Formula; System; Method; Remark; Ru 3d5/2 core-level binding energy (CLBE, Fermi-level reference, aligned to one measured peak) [eV]
RuAl(110) (clean surface); "surface Ru atom (bonded to 6 Al and 4 Ru, and to N of the adsorbate; 0.1 Å above the adsorbate-free surface's top heavy atom; one of 2 alike) beside intact adsorbed benzotriazole, θ = 1.00 nm⁻²"; r2SCAN ΔSCF on r2SCAN+rVV10 geometries; "its lab check passed, but had no case like this; its calibration, in a metal, may not carry over"; 278.83